| compound | symmetry | system | theory | remark | result | measured |
|---|---|---|---|---|---|---|
| Ga3AlPAs3 | Cm | - | PBEsol+D3 | - | hole conductivity effective mass (directional harmonic mean) 0.153 m_e | - |
| Be5S4Se | I-4m2, no. 119 | - | DFT (LDA) | - | hole conductivity effective mass (directional harmonic mean) 0.426 m_e; arithmetic mean of the Voigt and Reuss shear moduli 69.64 GPa; Young's modulus (Voigt–Reuss–Hill average) 170.5 GPa; elastic constant C11 208.4 GPa; elastic constant C12 31.94 GPa | - |
| Lu2NAs | P3m1 | - | DFT (PBEsol) | doubtful | hole conductivity effective mass (directional harmonic mean) 1.026 m_e | - |
| Sn3PO4F3 | R3, no. 146 | biaxially strained by +0.5% in the (0001) plane | DFT (PBE) | doubtful | hole conductivity effective mass (directional harmonic mean) 4.579 m_e | - |
| Ca2BiTaO6 | I4/m, no. 87 | constrained to the Pb2BiTaO6 lattice | DFT (LDA) | - | hole conductivity effective mass (directional harmonic mean) 0.498 m_e | - |
| Mg3SeTe2 | P-3m1, no. 164 | - | revPBE | - | hole conductivity effective mass (directional harmonic mean) 0.337 m_e | - |
| Mg2ZnO3 | P-3m1, no. 164 | biaxially strained by -0.5% in the (11-20) plane | PBEsol+D3 | - | hole conductivity effective mass (directional harmonic mean) 1.068 m_e | - |
| W4S5Se3 | P3m1, no. 156 | under biaxial strain of -3% in the (0001) plane, other dimensions fixed | PBE+D3(BJ) | - | hole conductivity effective mass (directional harmonic mean) 1.087 m_e; strain energy 31.39 meV atom⁻¹; average in-plane normal stress (+ tensile, − compressive) -9.568 GPa | - |
| PbGeO2 | P4/nmm, no. 129 | - | WC | doubtful | hole conductivity effective mass (directional harmonic mean) 1.016 m_e | - |
| PbBr2 | - | freestanding sheet | DFT (PBE) | - | hole conductivity effective mass (directional harmonic mean) 2.271 m_e; average two-dimensional elastic modulus E2D 14.35 N/m | - |
| In2NbSbO8 | Cm | - | DFT (PBEsol) | doubtful | hole conductivity effective mass (directional harmonic mean) 5.515 m_e | - |
| Bi2Se3 | Pnma | at 6 GPa | DFT (PBE) | - | hole conductivity effective mass (directional harmonic mean) 0.477 m_e | Bi2Se3 (R-3m) at ambient pressure: hole mass 0.12 m_e |
| TaNb2AsO10 | Pm | -3% uniaxial strain along [010], other dimensions held | SCAN | - | hole conductivity effective mass (directional harmonic mean) 1.703 m_e | - |
| GeSiO4 | C222_1, no. 20 | constrained to the SnSiO4 lattice | DFT (r2SCAN) | - | hole conductivity effective mass (directional harmonic mean) 2.486 m_e | - |
| zinc-blende GaN | - | biaxially strained by +2% in the (110) plane | DFT (PBEsol) | - | hole conductivity effective mass (directional harmonic mean) 0.329 m_e; strain energy 11.07 meV atom⁻¹; average in-plane normal stress (+ tensile, − compressive) 7.756 GPa | unstrained GaN (hexagonal, P63mc): hole mass 0.8 m_e (300 K) |
| InGa7Se8 | P3m1, no. 156 | +2.4% [1-100]/[0001] shear strain | PBE+D3(BJ) | - | hole conductivity effective mass (directional harmonic mean) 0.191 m_e; strain energy 0.478 meV atom⁻¹; stress in shear 0.242 GPa | - |
| Sc3InN4 | R-3m, no. 166 | - | DFT (PBEsol) | - | hole conductivity effective mass (directional harmonic mean) 0.393 m_e | - |
| CuGaW2O8 | P2, no. 3 | - | DFT (PBE) | doubtful | hole conductivity effective mass (directional harmonic mean) 3.301 m_e | - |
| HfSiO4 | F-43m, no. 216 | - | SCAN | doubtful | hole conductivity effective mass (directional harmonic mean) 1.964 m_e | - |
| YAlO3 | R32, no. 155 | +2.4% strain along the [1-100] axis, no transverse cell relaxation | DFT (r2SCAN) | doubtful | hole conductivity effective mass (directional harmonic mean) 1.730 m_e | - |
| LaScSi2O7 | C2, no. 5 | - | DFT (PBE) | doubtful | hole conductivity effective mass (directional harmonic mean) 2.056 m_e | - |
| InGa4N5 | I-4, no. 82 | - | DFT (PBEsol) | - | hole conductivity effective mass (directional harmonic mean) 0.286 m_e; arithmetic mean of the Voigt and Reuss shear moduli 92.35 GPa; Young's modulus (Voigt–Reuss–Hill average) 235.7 GPa; elastic constant C11 275.1 GPa; elastic constant C12 110.4 GPa | - |
| In3P2As | Cc, no. 9 | - | PBEsol+D3(BJ) | doubtful: the gap is so narrow that the bands may be inverted | hole conductivity effective mass (directional harmonic mean) 0.057 m_e | - |
| SrCaTi2O6 | P4/mmm, no. 123 | constrained to the SrCaZr2O6 lattice | LDA+U | doubtful | hole conductivity effective mass (directional harmonic mean) 1.287 m_e | - |
| Ba2AlTaO6 | P4/mmm, no. 123 | biaxially strained by -2% in the (001) plane | RPBE | doubtful | hole conductivity effective mass (directional harmonic mean) 1.355 m_e | - |
| Y3Si6N11 | P4bm | -1.5% biaxial strain in the (001) plane | DFT (r2SCAN) | - | hole conductivity effective mass (directional harmonic mean) 1.448 m_e; strain energy 7.124 meV atom⁻¹; average in-plane normal stress (+ tensile, − compressive) -6.209 GPa | - |
| ilmenite-type MgSnO3 | R-3 | - | WC | - | hole conductivity effective mass (directional harmonic mean) 1.924 m_e | - |
| La2YScO6 | Amm2, no. 38 | - | revPBE | doubtful | hole conductivity effective mass (directional harmonic mean) 1.305 m_e | - |
| Pb2ZrHfO6 | R3m, no. 160 | +1.6% strain along the [0001] axis, no transverse cell relaxation | WC | - | hole conductivity effective mass (directional harmonic mean) 0.954 m_e | - |
| Li2CuW2O8 | P-1, no. 2 | uniaxial strain ∥ [100]: +3% | DFT (PBE) | doubtful | hole conductivity effective mass (directional harmonic mean) 1.625 m_e | - |
| HfZrSe4 | P21/m | -3% uniaxial strain along [100] | GLLB-SC | doubtful | hole conductivity effective mass (directional harmonic mean) 0.357 m_e | - |
| Bi2Sb2S3Se3 | R3m, no. 160 | uniaxial strain ∥ [1-100]: +1% | revPBE+D3 | doubtful: the gap is so narrow that the bands may be inverted | hole conductivity effective mass (directional harmonic mean) 0.233 m_e | - |